Crystal & Space group & Functional & Plasma frequency [eV] & Fermi velocity vF (rms) [×10⁵ m/s] & λ × ρ0 [×10⁻¹⁶ Ω m²] & Lowest plasma frequency ωp [eV] & ωp,max [eV] & ρ0λ along the best axis [×10⁻¹⁶ Ω m²] \\
\hline
YHf3Fe8 & R3m & r2SCAN & 2.95 & 3.07 & 18.7 & 2.87 & 2.99 & 18.3 \\
Hf6MoSb2 & P-62m & r2SCAN & 2.38 & 2.88 & 26.3 & 1.71 & 3.34 & 13.7 \\